| Formula | Symmetry | Method | E_f [eV per atom] |
|---|---|---|---|
| HgCdSTe | R3m | SevenNet-0 (machine-learned potential) | -0.30 |
| Ga2B2As3Sb | P3m1 | rSCAN | 0.11 |